Computed values

Ta5Fe (P4/mmm), +2.4% biaxial strain in the (100) plane; EAM (force field); energy relative to the unstrained cell 9.754 meV/atom; mean in-plane stress, positive in tension 3.911 GPa
hexagonal MoZnN2 (P63/mmc, No. 194), -1.5% biaxial strain parallel to (10-10); r²SCAN; energy relative to the unstrained cell 7.786 meV/atom; mean in-plane stress, positive in tension -8.714 GPa
D022 Al3V (I4/mmm, No. 139), -0.5% biaxial strain parallel to (110); MACE-MPA-0 (machine-learned potential); energy relative to the unstrained cell 0.731 meV/atom; mean in-plane stress, positive in tension -1.658 GPa
tetragonal TiPbO3 (P4mm, No. 99), +4.5% biaxial strain parallel to (110); DFT-LDA; energy relative to the unstrained cell 30.72 meV/atom; mean in-plane stress, positive in tension 8.415 GPa
Lu2C3N6 (R32), +2.25% biaxial strain in the (10-10) plane, other dimensions held; PET-MAD-S 1.6 (machine-learned potential); energy relative to the unstrained cell 11.90 meV/atom; mean in-plane stress, positive in tension 5.297 GPa
Nb5Cr (Cmmm), -2.4% biaxial strain in the (010) plane; SevenNet-l3i5 (machine-learned potential); energy relative to the unstrained cell 10.53 meV/atom; mean in-plane stress, positive in tension -3.880 GPa
Cd2SnO4 (Pbam), +1.2% shear strain between [001] and [010]; CHGNet 0.3.0+D3(BJ) (machine-learned potential); energy relative to the unstrained cell 0.253 meV/atom; shear stress 0.506 GPa
gamma-Mg2GeO4, +3% axial strain in the [001] direction; vdW-DF2; energy relative to the unstrained cell 5.456 meV/atom; uniaxial stress, positive in tension 5.548 GPa
cubic PtYSb (F-43m, No. 216), -0.75% axial strain in the [111] direction; GGA-PBEsol; energy relative to the unstrained cell 0.686 meV/atom; uniaxial stress, positive in tension -1.074 GPa
tetragonal NbAlSr2O6 (I4/m, No. 87), +1.2% axial strain in the [110] direction; MACE-MPA-0+D3(BJ) (machine-learned potential); energy relative to the unstrained cell 1.206 meV/atom; uniaxial stress, positive in tension 2.648 GPa
YHBr2 (P63/mmc), +2.4% biaxial strain in the (0001) plane; r2SCAN+D3(BJ); energy relative to the unstrained cell 9.258 meV/atom; mean in-plane stress, positive in tension 2.676 GPa
tetragonal Cs2Sr2PBi (P4mm, No. 99), +1.5% biaxial strain parallel to (100); r²SCAN; energy relative to the unstrained cell 2.305 meV/atom; mean in-plane stress, positive in tension 0.539 GPa
tetragonal AlGaSc2N4 (P4/mmm, No. 123), +2.4% biaxial strain parallel to (001); GGA-PBEsol; energy relative to the unstrained cell 13.98 meV/atom; mean in-plane stress, positive in tension 8.928 GPa
orthorhombic Ca3BaS4 (Cmmm, No. 65), +4.5% shear deformation between [001] and [100]; r²SCAN; energy relative to the unstrained cell 8.052 meV/atom; shear stress 2.246 GPa
monoclinic Tl3Ca3SeS2Cl3 (Cm, No. 8), +2% axial strain in the [100] direction; r2SCAN+rVV10; energy relative to the unstrained cell 1.497 meV/atom; uniaxial stress, positive in tension 0.860 GPa
rhombohedral GeSi3 (R3m, No. 160), -1.6% biaxial strain parallel to (0001); r²SCAN; energy relative to the unstrained cell 7.655 meV/atom; mean in-plane stress, positive in tension -3.760 GPa
tetragonal Al3Rh2Mn (P4/mmm, No. 123), -1.5% biaxial strain parallel to (001); SevenNet-0 (machine-learned potential); energy relative to the unstrained cell 2.101 meV/atom; mean in-plane stress, positive in tension -1.463 GPa
scheelite-type MoCaO4 (I41/a, No. 88), -1% axial strain in the [001] direction; MACE-MPA-0 (machine-learned potential); energy relative to the unstrained cell 0.387 meV/atom; uniaxial stress, positive in tension -0.908 GPa
orthorhombic GeSi2 (Imma, No. 74), [010] axis strained by +1%, remaining dimensions unchanged; GFN1-xTB (tight binding); energy relative to the unstrained cell 1.002 meV/atom; uniaxial stress, positive in tension 1.402 GPa
monoclinic In2C3N6 (C2/m, No. 12), [100] axis strained by +3%, remaining dimensions unchanged; GGA-PBEsol; energy relative to the unstrained cell 3.994 meV/atom; uniaxial stress, positive in tension 3.498 GPa
trigonal PbGaIO6 (P312, No. 149), +1% biaxial strain parallel to (0001); GGA-PBEsol; energy relative to the unstrained cell 2.143 meV/atom; mean in-plane stress, positive in tension 2.461 GPa
monoclinic Bi2S2Te (C2/m, No. 12), [100] axis strained by +1.5%, remaining dimensions unchanged; r2SCAN+D3(BJ); energy relative to the unstrained cell 1.646 meV/atom; uniaxial stress, positive in tension 1.201 GPa
3R-WS2 (R3m, No. 160), -2.4% axial strain in the [1-100] direction; PET-OMAD-S+D3(BJ) (machine-learned potential); energy relative to the unstrained cell 7.552 meV/atom; uniaxial stress, positive in tension -6.232 GPa
trigonal GaCu2ScO4 (P-3m1, No. 164), +2.25% biaxial strain parallel to (0001); GGA-PBEsol; energy relative to the unstrained cell 8.095 meV/atom; mean in-plane stress, positive in tension 5.016 GPa